compound & system & functional & remark & surface binding energy of the solute relative to an interstitial site in bulk Mo, negative for binding, at the most stable site on either fracture surface [eV] \\
\hline
B impurity at the bcc-Mo Σ13(510)[001] STGB & one segregated atom for every 0.76 nm² of boundary & DFT (r2SCAN) & not checked against measurements & -3.17 \\